First-principles data

crystal & system & functional & remark & result \\
\hline
a-InGaZnO$_4$ (cooling rate 3 K/ps) & O atom (neighbours Zn at 1.96 Å (which has 5 O), Zn at 2.01 Å (4 O), Zn at 2.09 Å (4 O), In at 2.13 Å (5 O)), non-defective cell, melt-quench realization 7, spectrum broadened by 1 eV, photon energies calibrated using the experimental ZnO peak & LAK with a full core hole on r2SCAN geometries & not checked against measurements; a learned potential made the glass & cross section at the 1st of 4 maxima in the O K-edge NEXAFS spectrum 1.34 Mb; O K-edge XAS peak cross-section (peak 2 of 4) 0.73 Mb; O K-edge XAS peak height (absolute cross section, 3rd of 4 peaks) 0.56 Mb; peak absorption cross section σ$_{peak}$ at the oxygen K edge (4th peak out of 4) 0.37 Mb \\
amorphous Ga-Zn-O with Ga:Zn = 2:1 & O atom (neighbours Ga at 1.83 Å (which has 4 O), Ga at 1.87 Å (5 O), Zn at 1.95 Å (4 O)), non-defective cell, melt-quench realization 1, spectrum broadened by 1 eV, photon energies calibrated using the experimental ZnO peak & r2SCAN with half a core hole & not checked against measurements; a learned potential made the glass & cross section at the 1st of 2 maxima in the O K-edge NEXAFS spectrum 1.45 Mb; O K-edge XAS peak cross-section (peak 2 of 2) 0.79 Mb \\
amorphous In-Ga-Zn oxide (In:Ga:Zn = 2:3:1) & O atom (neighbours Ga at 1.88 Å (which has 4 O), Ga at 1.93 Å (5 O), Zn at 2.17 Å (5 O), In at 2.29 Å (6 O)), defect-free, quenched sample 5, 1 eV broadening, energy scale calibrated to ZnO's measured peak & LAK with a full core hole on r2SCAN geometries & not checked against measurements; a learned potential made the glass & cross section at the 1st of 3 maxima in the O K-edge NEXAFS spectrum 0.96 Mb; O K-edge XAS peak cross-section (peak 2 of 3) 0.87 Mb; O K-edge XAS peak height (absolute cross section, 3rd of 3 peaks) 0.38 Mb \\